According to r²SCAN with independent particles and HSE06's gap, at long wavelengths, Sr7Ag2Al12O24 (space group R3m) has a long-wave birefringence by independent particles of 0.026 and a long-wave refractive index by independent particles of 1.75.
According to r²SCAN+rVV10 with independent particles and HSE06's gap, at long wavelengths, Rb2SnI6 (space group Fm-3m) has a long-wave birefringence by independent particles of 0.000 and a long-wave refractive index by independent particles of 2.18.
According to r²SCAN with independent particles and HSE06's gap, at long wavelengths, InSiP2N5 (space group P212121) has a long-wave birefringence by independent particles of 0.079 and a long-wave refractive index by independent particles of 2.31.
According to r²SCAN+rVV10 with independent particles and HSE06's gap, at long wavelengths, NbOClF (space group C2) has a long-wave birefringence by independent particles of 0.423 and a long-wave refractive index by independent particles of 2.14.
At the r²SCAN with independent particles and HSE06's gap, at long wavelengths level, Sr8Al12O21Te2 (space group Pm) shows a long-wave birefringence by independent particles of 0.034 and a long-wave refractive index by independent particles of 1.81.
At the r²SCAN+rVV10 with independent particles and HSE06's gap, at long wavelengths level, Rb4Hg3Sn3F18 (space group C2/m) shows a long-wave birefringence by independent particles of 0.292 and a long-wave refractive index by independent particles of 1.70.
According to r²SCAN+rVV10 with independent particles and HSE06's gap, at long wavelengths, InSb2S4Cl (space group C2/m) has a long-wave birefringence by independent particles of 0.207 and a long-wave refractive index by independent particles of 3.05.
At the r²SCAN with independent particles and HSE06's gap, at long wavelengths level, Sn3F8 (space group C2/m) shows a long-wave birefringence by independent particles of 0.040 and a long-wave refractive index by independent particles of 1.67.
According to r²SCAN with independent particles and HSE06's gap, at long wavelengths, AgMoO2(AsO4) (space group Pnma) has a long-wave birefringence by independent particles of 0.224 and a long-wave refractive index by independent particles of 2.12.
According to r²SCAN+rVV10 with independent particles and HSE06's gap, at long wavelengths, BaPd2S4 (space group P21/m) has a long-wave birefringence by independent particles of 0.127 and a long-wave refractive index by independent particles of 2.95.
At the r²SCAN+rVV10 with independent particles and r²SCAN+rVV10's gap, at long wavelengths level, BiSBr (space group C2/m) shows a long-wave birefringence by independent particles of 0.313 and a long-wave refractive index by independent particles of 2.86.
According to r²SCAN+rVV10 with independent particles and G0W0's gap, at long wavelengths, InHfCl4F (space group C2/m) has a long-wave birefringence by independent particles of 0.166 and a long-wave refractive index by independent particles of 1.87.